gas-phase silylation reaction WOCl4 + Si2H6 → WO(SiH3)Cl3 + SiH3Cl
functional: r²SCAN-D4//ωB97X-D3(BJ)
remark: not checked against measurements
H(products) − H(reactants) at 298 K: -4.9 kJ/mol

gas-phase reaction GeI4 + NH3 → GeI3(NH2) + HI
functional: ωB97M-V//PBE0-D3(BJ) in PySCF
remark: not checked against measurements
molar enthalpy of reaction, Δ_rH_m, at 298 K: 57.5 kJ/mol

gas-phase reaction NiCl2 → NiCl + Cl
functional: PBE0-D3(BJ)
298 K enthalpy of reaction: 375.1 kJ/mol
ΔS_reaction (T = 298 K, P = 1 bar): 123 J/(mol K)

the gas-phase reaction cyclo[CH2CH2CH2CH2CH2] → cyclo[CH2CH2CH2CHCH] + H2
functional: CCSD(T)//PBE0-D3(BJ)
remark: not checked against measurements
298 K enthalpy of reaction: 111.6 kJ/mol